First-principles data

Calculations on orthorhombic WPd₂ in Immm (under biaxial strain of +2% in the (001) plane) with HSEsol yield a mean atomic volume of 14.8 A^3/atom.

Calculations on 27R-carborundum (under biaxial strain of -1.6% in the (0001) plane) with MACE-MPA-0+D3(BJ) (machine-learned potential) yield a strain energy of 9.833 meV/atom and an average in-plane stress (tensile positive) of -9.789 GPa.

Calculations on orthorhombic Y₂AlN₃ in Immm (under biaxial strain of +0.8% in the (010) plane) with PBEsol yield a mean atomic volume of 12.7 A^3/atom.

Calculations on tetragonal silver gallium disulfide (under biaxial strain of -3% in the (110) plane) with PBEsol yield a strain energy of 13.43 meV/atom and an average in-plane stress (tensile positive) of -3.395 GPa.